First-principles data

When the neutral antimony vacancy (4-fold site) in CePdSb2 (#129) (32-atom cell, from the pure elements) is calculated with r²SCAN, the defect formation energy is 2.22 eV.
When a neutral Zr vacancy (site 3 of 3) in Zr3Ta3Al2C4 (P3m1) (36-atom cell, from the pure elements) is calculated with r2SCAN+SOC, the defect formation energy is 5.83 eV.
When a neutral Rh-on-Mg antisite in MgRh4Zn3 (R-3m) (32-atom cell, from the pure elements) is calculated with PET-OMAD-S (machine-learned potential), the defect formation energy is 1.23 eV.
We ran LDA on the neutral silicon vacancy (site 2 of 5) in Ge4Si7C (#146) (24-atom cell, from the pure elements) (remark: doubtful: it includes the strain energy of another functional's geometry) and found that its defect formation energy is 2.45 eV.
We ran r²SCAN on the neutral nickel vacancy (next to 4 Ga and 8 Ni) in FeNi6Ga (#123) (32-atom cell, from the pure elements) and found that its defect formation energy is 1.32 eV.
When a neutral cadmium-on-zinc antisite defect in Mg3CdZn2O6 (#21) (24-atom cell, from the pure elements) is calculated with PBEsol, the defect formation energy is 1.13 eV.
We ran r2SCAN+D3(BJ)-ATM on a neutral S vacancy (site 5 of 8) in MgCd4Zn3S8 (Pm) (32-atom cell, from the pure elements) (remark: doubtful: it includes the strain energy of another functional's geometry) and found that its defect formation energy is 2.99 eV.
When the neutral tungsten vacancy in NbWMoCo5 (#38) (32-atom cell, from the pure elements) is calculated with MACE-MPA-0 (machine-learned potential), the defect formation energy is 2.71 eV.
We ran r²SCAN on a neutral tantalum-on-zirconium antisite defect in ZrTaNb4N6 (#156) (48-atom cell, from the pure elements) and found that its defect formation energy is 1.24 eV.
When a neutral lanthanum-on-gallium antisite defect in rhombohedral LaGaO3 (30-atom cell, from the pure elements) is calculated with PBEsol, the defect formation energy is -0.07 eV.
We ran SevenNet-0+D3(BJ) (machine-learned potential) on a neutral lanthanum-on-strontium antisite defect in SrLaAsS (#160) (28-atom cell, from the pure elements) and found that its defect formation energy is -0.64 eV.
When the neutral gold vacancy (14-fold site) in Au10Zn2Bi (#2) (26-atom cell, from the pure elements) is calculated with HSE06 (remark: doubtful: it includes the strain energy of another functional's geometry), the defect formation energy is 0.37 eV.
When a neutral platinum-on-arsenic antisite defect (site 3 of 3) in La2MnPt3As4 (#115) (30-atom cell, from the pure elements) is calculated with r²SCAN (remark: not the ground state), the defect formation energy is 1.05 eV.
When the neutral cadmium vacancy (site 1 of 4) in Cd4Zn3SeTe6 (#160) (42-atom cell, from the pure elements) is calculated with LDA (remark: doubtful: it includes the strain energy of another functional's geometry), the defect formation energy is 2.41 eV.
When a neutral tin-on-nickel antisite defect (next to 6 Sn and 3 Y) in YNiSn (#157) (27-atom cell, from the pure elements) is calculated with PBEsol, the defect formation energy is 2.23 eV.
When the neutral gallium self-interstitial in EuGa4 (#139) (25-atom cell, Ga-rich) is calculated with HSE06 (remark: doubtful: it includes the strain energy of another functional's geometry), the defect formation energy is 3.90 eV.
When the neutral nitrogen self-interstitial in Sc3GeN2 (#194) (36-atom cell, from the pure elements) is calculated with MS-B86bl (remark: doubtful: it includes the strain energy of another functional's geometry), the defect formation energy is 0.50 eV.
When the neutral arsenic vacancy (next to 2 Ga and 2 In) in In3GaAl2As6 (#8) (36-atom cell, from the pure elements) is calculated with HSE06 (remark: doubtful: it includes the strain energy of another functional's geometry), the defect formation energy is 3.29 eV.
When a neutral Ti vacancy in TiRh2Pd (P4/mmm) (32-atom cell, from the pure elements) is calculated with rev-vdW-DF2 (remark: doubtful: it includes the strain energy of another functional's geometry), the defect formation energy is 4.45 eV.
We ran HSE06 on a neutral Nb-on-Co antisite (next to 4 Co, 2 Cr and 6 Nb) in NbCrCo (Amm2) (36-atom cell, from the pure elements) (remark: doubtful: it includes the strain energy of another functional's geometry) and found that its defect formation energy is 0.03 eV.
We ran optB86b-vdW on a neutral Pt vacancy (next to 8 Al, 1 Ni, 4 Pt and 1 Ru) in RuPt2Ni2Al5 (P4mm) (40-atom cell, from the pure elements) (remark: doubtful: it includes the strain energy of another functional's geometry) and found that its defect formation energy is 1.84 eV.
We ran PET-OMat-S (machine-learned potential) on the neutral boron vacancy in SrZnB2O5 (#5) (27-atom cell, from the pure elements) and found that its defect formation energy is 8.12 eV.
When a neutral Au vacancy (site 1 of 3) in CaAu6Zn6 (C2/m) (26-atom cell, from the pure elements) is calculated with r²SCAN, the defect formation energy is 1.01 eV.
When the neutral copper self-interstitial in AgCu8Se6 (#148) (30-atom cell, from the pure elements) is calculated with r²SCAN, the defect formation energy is 0.28 eV.
When the neutral carbon vacancy in Ti3CAsN (#164) (48-atom cell, from the pure elements) is calculated with r²SCAN, the defect formation energy is 2.58 eV.
When a neutral O vacancy (site 3 of 8) in NbTi3O8 (Cm) (36-atom cell, from the pure elements) is calculated with r2SCAN+D3(BJ)-ATM, the defect formation energy is 5.66 eV.
When the neutral germanium vacancy (site 4 of 4) in Rh3IrGe4 (#6) (32-atom cell, from the pure elements) is calculated with PBEsol, the defect formation energy is 3.43 eV.
When a neutral interstitial xenon atom in Sr3Bi2 (#167) (30-atom cell, Bi-rich) is calculated with LDA (remark: doubtful: it includes the strain energy of another functional's geometry), the defect formation energy is 0.92 eV.
When a neutral B interstitial in Ta3Cr (P4/mmm) (32-atom cell, Cr-rich) is calculated with BLYP (remark: doubtful: it includes the strain energy of another functional's geometry), the defect formation energy is 0.41 eV.
We ran PBEsol on a neutral Si vacancy (next to 6 Ni, 1 Ru and 6 Si) in RuNi3Si4 (R3) (32-atom cell, from the pure elements) and found that its defect formation energy is 0.64 eV.
When a neutral O vacancy in Ca2LaFeO6 (R-3) (40-atom cell, from the pure elements) is calculated with r²SCAN (remark: not the ground state), the defect formation energy is 1.86 eV.
When a neutral vanadium-on-iron antisite defect in VFe2Pt9 (#123) (48-atom cell, from the pure elements) is calculated with PBEsol, the defect formation energy is -1.22 eV.